Calculated properties

ordered KNa0.5Li0.5ZnTe2 [C222] by PBEsol -> G_VRH 9.09 GPa, aggregate Young's modulus Y (VRH) 23.94 GPa, highest zone-center phonon frequency of the computed cell 348.1 cm⁻¹, enthalpy of mixing ΔH_mix from the I-4m2 end members KLiZnTe2 and KNaZnTe2 -0.737 meV/atom, Poisson's ratio (Voigt–Reuss–Hill average) 0.317, speed of sound (longitudinal, polycrystalline) 2.810 km/s